{"compound": "InGaPBi", "space_group": "P3m1, No. 156", "method": "rMS-RPBEl", "volume [Å³ per atom]": 29.2}
{"compound": "TaCrSiC3", "space_group": "P3m1, No. 156", "method": "SCAN+rVV10", "volume [Å³ per atom]": 11.9}
{"compound": "LuCo2Ge2", "space_group": "I4/mmm, No. 139", "method": "LDA", "volume [Å³ per atom]": 14.5}
{"compound": "Al3BP4", "space_group": "P-4m2, No. 115", "method": "PBEsol", "volume [Å³ per atom]": 18.1}
{"compound": "HfNb2N", "space_group": "P4/nmm", "method": "r2SCAN", "volume [Å³ per atom]": 15.1}
{"compound": "Cs2CaCd2S4", "space_group": "C2/m, No. 12", "system": "+1.2% uniaxial strain along [100]", "method": "MACE-MPA-0 (machine-learned potential)", "volume [Å³ per atom]": 30.5}
{"compound": "Ga2Al2As3Sb", "space_group": "Cmm2, No. 35", "method": "MACE-MPA-0 (machine-learned potential)", "volume [Å³ per atom]": 25.0}
{"compound": "Au3As", "space_group": "Pm-3m, No. 221", "method": "r2SCAN", "volume [Å³ per atom]": 29.2}